At the SevenNet-0 (machine-learned potential) level, Zn substituting for Cu in PtPd6Cu (P4/mmm) (1 in 4) shows a substitution energy of -1.1 eV.

According to PBEsol+D3, a (110) slab of In2AsBi (I-42d) (9.2 Å slab) has an electron affinity χ of 4.0 eV.